Simulation summary

## t-hafnium oxide, vanadium atom occupying a Hf lattice site
r²SCAN results
remark: this charge state isn't settled
local moment on the V atom (charge 0, in its PAW sphere): 0.96 μB
local moment on the V atom (charge -1, in its PAW sphere): 1.85 μB
local moment on the V atom (charge -2, in its PAW sphere): 2.63 μB